Computed values

Crystal  Space group  System  Functional  Remark  Result
Si4O5N2 on Si(001)  -  Si dangling bond (backed by three Si, a model of the Pb1 centre) with B in place of the Si near the interface, 1.1 Å into the Si from interface 2  TASK  one site in one model; the same calculation in HSE06 missed its lab check  (0/-1) charge transition level above the Si VBM 0.94 eV
CH2NH2(ads) on NiSi(111) with Ni/Si termination  -  -  rev-vdW-DF2  this method missed its lab check  energy of formation from CH4(g), NH3(g) and H2(g) -0.06 eV
cubic Fe  Im-3m, cubic  cleavage fracture on a (110) plane decorated with Ni_Fe substitutional defects, Ni coverage 4.55 atoms nm⁻² or 1 per 4 primitive 1×1 cells, no net cell charge, cleavage through a 1.97 Å interlayer gap  DFT-PBEsol  -  energy per unit area to pull the two half-crystals rigidly apart by 2.2 Å 5.015 J m⁻²; unrelaxed cleavage energy at full separation 5.492 J m⁻²
F adatom on Mo(321)  -  -  rev-vdW-DF2  this method missed its lab check on binding energies  ΔG_ads (harmonic approximation, 200 °C, 10 Pa) -4.79 eV; ΔG_ads (harmonic approximation, 300 °C, 10 Pa) -4.58 eV; ΔG_ads (harmonic approximation, 400 °C, 10 Pa) -4.37 eV
tetragonal (P42/nmc) ZrO2:Y with Y at a cation-site fraction of 6.25% and compensating V_O at an O-site fraction of 1.56%  -  lattice-matched to the polar phase's (111) plane under +2% biaxial strain, own minimum-energy orientation, cation disorder from a single Zr30Y2O63 SQS  DFT (LDA)  the same calculation in r2SCAN+rVV10 missed its lab check; functionals disagree widely  tr(ε^S)/3 (static, relative) 43.5; clamped out-of-plane static dielectric constant, with the fourfold axis tilted about 55° from the normal 27.0; ε_min^S (static, smallest principal value) 21.3; intermediate principal component of the static permittivity tensor (clamped) 34.4; maximum principal value of the clamped static dielectric tensor (constant strain) 74.8
AlBrI2 adsorbed on Al-terminated γ-TiAl(110)  -  -  RPBE//rev-vdW-DF2  the same calculation in rev-vdW-DF2 missed its lab check on binding energies; some starts fell apart, so it may be short-lived  ΔG_ads (harmonic approximation, 200 °C, 10 Pa) 0.07 eV; ΔG_ads (harmonic approximation, 300 °C, 10 Pa) 0.34 eV; ΔG_ads (harmonic approximation, 400 °C, 10 Pa) 0.61 eV
amorphous Si3N4 with 4.3 NH2 and 4.3 NH per nm², carrying the product of Mo(cht)(CO)3 → Mo(cht)(CO)2* + CO  -  reaction Mo(cht)(CO)2* + H2 → Mo(cht)(CO)2(H2) (which leaves the surface), 1.16 nm² cell, gas at 10 Pa  transition-state theory on ωB97M-V//r2SCAN+rVV10  not checked against measurements; a lower path may exist; its edge-sharing tetrahedra may be unusually reactive; one patch of a glass that a learned potential made; the slab has a lower form  log10 of net reaction events per site per second at 150 °C, disregarding competing reactions -7.5; log10 of net reaction events per site per second at 250 °C, disregarding competing reactions -5.3; log10 of net reaction events per site per second at 350 °C, disregarding competing reactions -3.8; log10 of net reaction events per site per second at 450 °C, disregarding competing reactions -2.7
reaction cyclo[C(CH2CH3)CH(O)CHCHCHCH]* → PhEt* + O* on Ru(10-15)  -  PhEt: ethylbenzene  rev-vdW-DF2  not checked against measurements  ΔE_rxn (species adsorbed separately) -1.45 eV
oxygen vacancy with incorporated fluorine near the interface of amorphous SiO2 on amorphous InGaZnO4, model 2  -  3.2 Å from interface 1 on the amorphous InGaZnO4 side  HISS  one site in one model; shallow levels aren't counted; includes a wider rearrangement of the stack  q for E_VBM ≤ EF ≤ E_CBM in a-InGaZnO4 1 e
In-Zn-O in the amorphous phase (In:Zn at. ratio 1:1)  -  O atom (bonded to 3 In and 1 Zn; 3.49 Å from the defect) (the lower in shift of 2 such) at an O vacancy (charge 0; the missing O was bonded to 1 In and 3 Zn; nearest metals Zn at 1.5 Å, Zn at 1.7 Å, Zn at 1.7 Å, Zn at 2.7 Å and In at 3.0 Å)  DFT-r2SCAN  not checked against measurements; a learned potential made the glass; it may ionize in a larger cell; includes a lasting rearrangement of the glass; with the core hole its sign may differ  ΔEB(O 1s, initial state) with respect to the pristine-film O average -0.28 eV; initial-state oxygen 1s core-electron binding energy minus that of the same atom without the defect -0.15 eV
RhAl  Pm-3m  Ti on Al's site at the antiphase boundary on (110), with a shift of 1/2[1-11], after sliding sideways from the ideal structure  PBEsol on r2SCAN geometries  not checked against measurements  E_seg at the site nearest the fault plane, negative for binding -0.320 eV
reaction AlH2(Cp)* → AlH2* + (Cp)* on Al/Ni-terminated NiAl(110)  -  -  RPBE//rev-vdW-DF2  this method puts whole depositions too far uphill  ΔE_rxn (species adsorbed separately) 0.86 eV
amorphous Al2O3 with a surface OH density of 7.2 nm⁻²  -  surface O atom (bonded to 3 Al; accepting an H bond from O; 2.9 Å below the adsorbate-free surface's top heavy atom) beside intact adsorbed pyrrole, adsorbed at an areal density of 0.90/nm²  PBEsol ΔSCF on r2SCAN+rVV10 geometries  one small patch, and a learned potential made the glass; the surface is metastable, as it has a lower form; a bond of the surface opens  O 1s core-level binding energy (CLBE, from the surface's pre-adsorption vacuum level, aligned to one measured peak) 536.02 eV; ΔEB(O 1s) relative to the substrate line -0.02 eV
cubic GaSb  F-43m, cubic  substitutional Sb on the Ga site at the (111) intrinsic stacking fault, defect charge of 0  PBEsol on r2SCAN geometries  not checked against measurements  E_seg at the site nearest the fault plane, negative for binding -0.213 eV
Si0.5Ge0.5(100)-(2×1), with one H on each dimer atom, after replacing 0.8 H per nm² by F  -  reaction H(surface) + 1/2 F2(g) → F(surface) + 1/2 H2(g), 1.23 nm² cell  HSE06//r2SCAN+rVV10  r2SCAN+rVV10 missed its lab check on metals; one random arrangement of the alloy  mean differential reaction energy over the range from zero to this coverage -3.75 eV
clean Si(001)-(2×1) modelled with a four-dimer supercell  -  reaction SiH3CH3(g) → SiH2CH3* + H* (dissociative adsorption) at the two atoms of one dimer (bare Si and bare Si), slab model with a 1.18 nm² lateral cell  RPBE//r2SCAN+rVV10  r2SCAN+rVV10 missed its lab check on barriers  energy barrier measured from the adsorbed state 0.18 eV; ΔETS with reactants at infinite separation as reference 0.27 eV; reverse reaction barrier 1.93 eV; overall activation energy, largest rise from any state to a later one 0.27 eV
wurtzite Ga0.75Sc0.25N with Gd on 16.7% of the cation sites  -  stress-free, one quasi-random Ga28Sc12Gd8N48 cell, uniform polarization reversal through the layered hexagonal structure  r2SCAN+rVV10  4f levels left out  V/N_cation at the transition state 25.36 Å^3; axial ratio c/a at the transition state 1.325; calculated band gap (at the transition state) 1.61 eV
the aqueous conversion of [GaF2(OH)(H2O)3] (octahedral, singlet) to [GaF2(OH)(H2O)] (tetrahedral, singlet)  -  balanced by liquid water  r2SCAN-D4/SMD//B3LYP-D4 with no outer waters  not checked against measurements  standard Gibbs free energy change at 25 °C 4.0 kJ/mol
SBr + Br⁺ + 2e⁻ channel in the electron ionization of gas-phase SBr2  -  -  ωB97M-V//ωB97X-D3(BJ)  not checked against measurements  thermochemical threshold at 0 K 13.73 eV
neutral Nb atom interacting with a neutral La atom in vacuum  -  spin-polarized (unrestricted), lowest state found  scalar-relativistic MP2  unlike r2SCAN's  2M_S at R = 1.2 Å 0.00; 2M_S at R = 1.4 Å 2; 2M_S at R = 1.5 Å 2; 2M_S at R = 1.6 Å 2; 2M_S at R = 1.8 Å 2
cubic W  Im-3m, cubic  one iodine atom captured by a single vacancy, iodine uptake from gaseous I2 at a site bordered by 14 W, counting the cost of creating the vacancy  PBEsol on rescaled r2SCAN geometries  not checked against measurements  dissolution energy neglecting zero-point vibrations 4.30 eV; dissolution energy with r2SCAN zero-point correction 4.32 eV
aqueous cleavage of the Si-O bond of Si(CH2NH2)(OH)2-OSiH3 (a cluster model of a low-k film or a silane's monolayer) by HF  -  3 additional explicit water molecules, 1 M etchant, associative mechanism  ωB97M-V/C-PCM//B3LYP-D4  this method missed its lab check; the change with temperature is unreliable  log10 of the pseudo-first-order Eyring rate constant per bond in s⁻¹ at 80 °C and 1 mol/L etchant 5.7
monoclinic MoOBr3  P21/c, monoclinic  -  optB88-vdW//rev-vdW-DF2  open d shells are described poorly without a U; only collinear orders in a small cell were searched  total magnetization per formula unit 0.00 μB; maximum atomic magnetic moment μ_max 0.72 μB
one Rh atom on free-standing monolayer 1H-MoS2 with one Mo vacancy  -  -  HSE06+rVV10 on r2SCAN+rVV10 geometries  not checked against measurements; assumes that the spin changes freely; leaving the opening costs more  barrier to cross the sheet from its most stable binding site 4.07 eV